We ran hybrid DFT (HSE06) on Cr₃Al in #223 and found that its volume per atom is 11.6 Å^3/atom.
When β-MoB₂ (at 5 GPa) is calculated with PET-MAD-S 1.6 (machine-learned potential) (remark: without LO-TO splitting), the highest phonon wavenumber at q = 0 (without LO–TO splitting) is 916 cm^-1.